Simulation summary

Crystal, Space group, System, Functional, Theoretical smallest direct gap [eV]
Cl4 Cs2 I2 Pd1(1 0 0), "I4/mmm, no. 139", 4.0 Å film, HSE06, 2.321